Simulation summary

When K2NaAgCl4 (space group Imma) is calculated with r2SCAN + spin-orbit coupling, the valence spin splitting is 0.00 meV, the valence spin splitting coefficient α is 0.00 eV Å, the conduction spin splitting is 0.00 meV and the conduction spin splitting coefficient α is 0.00 eV Å.

We ran r2SCAN + spin-orbit coupling on Ba2OBr2 (space group Ibam) and found that its valence spin splitting is 0.00 meV, its valence spin splitting coefficient α is 0.00 eV Å, its conduction spin splitting is 0.00 meV and its conduction spin splitting coefficient α is 0.00 eV Å.

When C2H2CdIN3S (space group Pbcn) is calculated with r2SCAN + spin-orbit coupling, the valence spin splitting is 0.00 meV, the valence spin splitting coefficient α is 0.00 eV Å, the conduction spin splitting is 0.00 meV and the conduction spin splitting coefficient α is 0.00 eV Å.

When Ba3TeS2 (space group P-3m1) is calculated with r2SCAN + spin-orbit coupling, the valence spin splitting is 0.00 meV, the valence spin splitting coefficient α is 0.00 eV Å, the conduction spin splitting is 0.00 meV and the conduction spin splitting coefficient α is 0.00 eV Å.

When C10H8N4O3S (space group P21) is calculated with r2SCAN + spin-orbit coupling, the valence spin splitting is 0.00 meV and the conduction spin splitting is 0.00 meV.

When K2Rh2GeO6 (space group C2/m) is calculated with r2SCAN + spin-orbit coupling, the valence spin splitting is 0.00 meV, the valence spin splitting coefficient α is 0.00 eV Å, the conduction spin splitting is 0.00 meV and the conduction spin splitting coefficient α is 0.00 eV Å.

When C13H14BrNO (space group P-1) is calculated with r2SCAN + spin-orbit coupling, the valence spin splitting is 0.00 meV, the valence spin splitting coefficient α is 0.00 eV Å, the conduction spin splitting is 0.00 meV and the conduction spin splitting coefficient α is 0.00 eV Å.

We ran r2SCAN + spin-orbit coupling on AlSbO3 (space group P212121) and found that its valence spin splitting is 13 meV and its conduction spin splitting is 9 meV.